Computed values

Within PBEsol on r²SCAN geometries, Zn diffusion via vacancies in tantalum mononitride (TaN) (space group P6̄2m) (substitutional on the Ta site, paired with V_Ta) (remark: the same calculation in r2SCAN missed its lab check; may not be converged with the cell's size) is found to have an activation energy of diffusion at a fixed vacancy concentration of 4.33 eV.